DFT results

PBE gives In3Al2Sb5 (C2) a V/N of 33.8 A^3/atom.